DFT results

LiSc2Mg5 (I4/mmm) by r2SCAN → mean Bader charge on lithium atoms 0.84 e, mean Bader charge on scandium atoms 0.81 e, mean Bader charge on magnesium atoms -0.49 e
TiNi14Sb (P4/mmm) by r2SCAN → saturation magnetic polarisation J_s 0.43 T, spin polarization at the Fermi level -78 %
TmFe4B (P6/mmm) by r2SCAN → per-atom electron population of the occupied Tm(5d) states 2.3, occupied Tm 5d band center relative to the Fermi level -2.62 eV, per-atom electron population of the occupied Fe(3d) states 6.7, occupied Fe 3d band center relative to the Fermi level -2.57 eV, per-atom electron population of the occupied B(2p) states 2.8, occupied B 2p band center relative to the Fermi level -3.94 eV
Nb12P7 (P-6) by r2SCAN → interband ε_2 at 0.5 eV 81, interband ε_2 at 0.75 eV 60, interband ε_2 at 1 eV 55, interband ε_2 at 1.25 eV 51, interband ε_2 at 1.5 eV 37, interband ε_2 at 2 eV 28
Nb6MoCr (I4/mmm) by r2SCAN → μ_Mo 0.03 Bohr magnetons, μ_Cr 1.84 Bohr magnetons
CaPtBi (Pnma) by r2SCAN → absolute value of eQV_zz/h at the bismuth nucleus 224 MHz, max. NQR freq. (Bi) 37.3 MHz
TlAsS2O8 (R-3) by r2SCAN → shortest S–O bond length 1.45 Å, shortest As–O bond length 2.14 Å, shortest Tl–O bond length 2.98 Å
CrMnFeAs (F-43m) by r2SCAN → shortest Cr–As bond length 2.55 Å, shortest Cr–Mn bond length 2.55 Å, shortest Mn–Fe bond length 2.55 Å
CaCdMnF6 (P42nm) by r²SCAN+U → mean Bader charge on calcium atoms 1.69 e, mean Bader charge on cadmium atoms 1.51 e, mean Bader charge on manganese atoms 1.66 e, mean Bader charge on fluorine atoms -0.81 e
LaYPdGa (Amm2) by r2SCAN → absorption cross section per unit volume of a small sphere in water from 400 to 700 nm 22 μm²/μm³, absorption cross section per unit volume of a small sphere in water from 700 to 1350 nm 6.5 μm²/μm³
Ag9Si2O8(NO3) (P1) by r2SCAN → band gap pressure coefficient 16.1 meV/GPa, computed change in band gap per unit volumetric strain -1.09 eV, computed a_V (lowest direct gap) -0.96 eV, K 67.6 GPa
MnPd9Pt2 (P4/mmm) by r2SCAN → resistivity–mean free path product along the worst axis 13.0 ×10⁻¹⁶ Ω m², spin polarization of the current 37 %
ordered Ba0.5Ca0.5Sn3 (P-6m2) by r2SCAN → shortest Sn–Sn distance 3.07 Å, shortest Ba–Sn bond length 3.57 Å, shortest Ca–Sn bond length 3.57 Å
Y2Zn5Ga3 (P-4m2) by r2SCAN → interband ε_2 at 3 eV 17, interband ε_2 at 5 eV 7.9
Li3Al2RhO6 (C2/m) by r²SCAN with spin–orbit coupling → r2SCAN+SOC band gap 2.81 eV
C3H5AgOS2 (P21/c) by HSE06 → computed minimum direct band gap 2.79 eV, computed E_gap with SO coupling 2.78 eV